Simulation summary

* Sc4Hf3O12 [P-1], Rh on Hf's site: r2SCAN, against HSE06's band edges EC − ED 4.38 eV, acceptor ionization energy 2.37 eV, min(ET − EV, EC − ET) for the deepest defect level 2.37 eV